Calculated properties

Q: What does r2SCAN+rVV10 give for Si<sub>2</sub>H<sub>6</sub> on fluorinated cubic bixbyite Y<sub>2</sub>O<sub>3</sub>(111) with F_br at 3.1 nm⁻² (molecularly adsorbed at 0.52 per nm²)?
A: The shortest interfacial Si-Y bond, adsorbate Si to substrate Y is 3.17 angstrom, the shortest interfacial H-Y bond, adsorbate H to substrate Y is 2.42 angstrom, the shortest interfacial Si-O bond, adsorbate Si to substrate O is 1.79 angstrom, the largest change in Si-H bond length on adsorption is 0.076 angstrom and the largest Si-Si bond length change upon adsorption is 0.029 angstrom.